{"formula": "ScFeCo2(10-11) slab", "sg": "R-3m", "xc": "DFT-r2SCAN", "γ_surf [J m-2]": 2.20}
{"formula": "Y2RhSi2", "sg": "C2/m", "case": "nonmagnetic calculation", "xc": "r2SCAN+rVV10", "ρ_calc [g/cm³]": 5.74, "E_coh [eV per atom]": 5.87, "density of states at the Fermi level [per eV per atom]": 0.588}
{"formula": "V3MoO6", "sg": "R3", "xc": "DFT-r2SCAN", "bulk modulus K [GPa]": 213}
{"formula": "Tb2NiBi4", "sg": "P-4m2", "xc": "r2SCAN+rVV10", "shear modulus G [GPa]": 32, "Young's modulus E [GPa]": 84}
{"formula": "K3AuSi4", "sg": "Pmmn", "xc": "DFT-r2SCAN", "net magnetization [μB/atom]": 0.00}
{"formula": "PdGa3(NO2)4(NO3)16(0 0 1) slab", "sg": "C2", "xc": "r2SCAN+rVV10", "remark": "perhaps lowered by a distortion", "γ_surf [J m-2]": 0.20}
{"formula": "Ta3Se4(10-10) slab", "sg": "P6_3/m", "xc": "r2SCAN+rVV10", "γ_surf [J m-2]": 0.80}
{"formula": "Ti2Sn3O10", "sg": "Cmm2", "case": "substitutional Ir impurity at the Sn site", "xc": "r2SCAN, against HSE06's band edges", "position of the defect's donor level below E_CBM [eV]": 1.83, "EA − EV [eV]": 2.30, "deepest defect energy level (above the VBM or below the CBM, whichever is closer) [eV]": 1.76}
{"formula": "c-Zr3N4", "sg": "I-43d", "case": "interstitial Ca", "xc": "DFT-r2SCAN", "remark": "may include the filling of a band", "insertion voltage V_ins (one Ca atom added) [V]": 0.18}
{"formula": "chalcopyrite ZnGeAs2", "xc": "DFT-HSE06", "net magnetization [μB/atom]": 0.00}
{"formula": "olivine Er2ZnS4", "xc": "DFT-r2SCAN", "remark": "4f moments left out", "net magnetization [μB/atom]": 0.00}
{"formula": "Hf6N", "sg": "P-31c", "case": "(11-23) surface", "xc": "DFT-r2SCAN", "γ_surf [J m-2]": 2.17}